DFT results

Compound	System	Method	Remark	Result
β′-TaRu (110)/rhombohedral Y6WO12 (10-11) stack	-	r2SCAN+rVV10	this method failed a lab check: work of separation	work of separation 2.64 J/m²
fluorite-type NiSi2 (110)/perovskite YScO3 (100) stack	-	r2SCAN+rVV10	this method failed a lab check: work of separation	work of separation 1.66 J/m²
Zr substituting for Ni at the NiSi(010)/Si(001) interface	impurity sheet density 1.69×10¹⁴ cm⁻²	DFT (r2SCAN)	another sort of site lies lower; a nearly equal site gives another shift; a lone dopant may differ; an idealized interface; this method failed its lab check	electron barrier 0.59 eV; hole barrier 0.19 eV
crystalline Ir3Al on amorphous Al2O3 with 2 O/nm² between them	-	r2SCAN with HSE06 band edges	a learned potential made the glass; doubtful	hole barrier 3.445 eV
Pb (111) deposited on NaF (001) (rock salt type)	-	r2SCAN+rVV10	this method failed a lab check: a work of adhesion's change between two substrates	work of separation 0.27 J/m²; work of adhesion (at most twice the metal's surface energy) 0.27 J/m²; contact angle 115 degrees
a-HfO1.22N0.52 deposited on 1L WSe2	-	r2SCAN with hybrid band edges	a learned potential made the glass; this method failed its lab check	electron barrier 1.164 eV; hole barrier 1.382 eV
Au5Sn on GaN(000-1)	-	DFT (r2SCAN)	-	interface energy 0.84 J/m²
tetragonal SnO (001)/monoclinic ZrSe3 (001) stack	-	r2SCAN+rVV10	-	work of separation 0.31 J/m²; shortest distance across 3.87 Å; interface dipole -0.63 eV